Simulation summary

We ran r2SCAN on MoTiSi$_2$C$_4$ (P3m1) (at 12 GPa) and found that its change in volume is -5.140 %.
When In$_2$NP (P3m1) (at 1 GPa) is calculated with r2SCAN, the change in volume is -1.095 %.
We ran r2SCAN on Mg$_2$SrTeO$_6$ (R-3) (at 7.5 GPa) and found that its change in volume is -4.932 %.
When Ti$_3$S$_3$Se$_2$Te (R3) (at 2 GPa) is calculated with r2SCAN+D3(BJ), the change in volume is -5.013 %.
We ran HSE06+D3 on silicon(IV) bromide (SiBr$_4$) (I-42m) (at 1 GPa) and found that its change in volume is -14.05 %.
When InAl4P5 (R3m) (at 3 GPa) is calculated with HSE06, the change in volume is -3.221 %.
We ran r2SCAN on Al$_2$GaN$_3$ (P6$_3$mc) (at 4 GPa) and found that its change in volume is -1.834 %.
When PtZr$_3$Se$_8$ (P-3m1) (at 6 GPa) is calculated with r2SCAN+D3(BJ), the change in volume is -11.22 %.
When SnGe4 (R3m) (at 1.5 GPa) is calculated with r2SCAN, the change in volume is -2.265 %.
When CuAu-ordered Ga$_{0.5}$Al$_{0.5}$N (P-4m2) (at 8 GPa) is calculated with PBEsol, the change in volume is -3.717 %.
When AlBN$_2$ (R3m) (at 1.5 GPa) is calculated with r2SCAN, the change in volume is -0.573 %.
When Pt$_2$ZrS$_2$Te$_4$ (P3m1) (at 1 GPa) is calculated with r2SCAN+rVV10, the change in volume is -2.751 %.